First-principles data

Crystal  Method  Remark  Result
IrCl3(ad) + SiCl3(ad) → IrCl2(ad) + SiCl4(ad) on IrSi(011) (Si termination, b < a < c)  rev-vdW-DF2  the barrier may be far too high, as the path may not begin at the reactant's lowest pose; the path may not begin at the reactant's pose; further bonds break past the saddle  length of the breaking Ir-Cl bond in the transition state 2.61 Å; forming Cl-Si bond distance at the TS 2.52 Å; imaginary frequency of the transition state (magnitude, rigid slab) 85 1/cm; total net Bader charge of the adsorbed species in the TS geometry -2.00 e; ZPE difference between transition state and initial state -0.01 eV
the reaction IrCl3* + B* → IrCl2* + BCl* on Ir(111)  rev-vdW-DF2  -  length of the breaking Ir-Cl bond in the transition state 2.40 Å; forming Cl-B bond distance at the TS 2.67 Å; imaginary frequency of the transition state (magnitude, rigid slab) 96 1/cm; total net Bader charge of the adsorbed species in the TS geometry -0.09 e; ZPE difference between transition state and initial state -0.03 eV